tetragonal Au12InSn2 (I4/m)
functional: TM
remark: doubtful: it includes the strain energy of another functional's geometry
formation energy: -0.09 eV/atom

ScMnF5 (C2/c)
functional: DFT-r2SCAN
net magnetic moment: 0.71 μB/atom